Calculated properties

DFT (r2SCAN) run on Cd2Sn2AsP3 (space group C2) finished: m_h* (harmonic average over directions) = 0.120 m₀